Simulation summary

[PET-OMat-S+D3(BJ) (machine-learned potential)] Ga3Al2PAs4 (R3m): volume = 22.3 Å³/atom
[HSE06] MnAlSn (No. 62), +0.8% biaxial strain in the (001) plane: volume = 15.2 Å³/atom
[r²SCAN] Ba2IrZnO6 (No. 225), at 6 GPa (remark: not the ground state): volume = 12.8 Å³/atom
[HISS] Ga2NP (P3m1): volume = 15.3 Å³/atom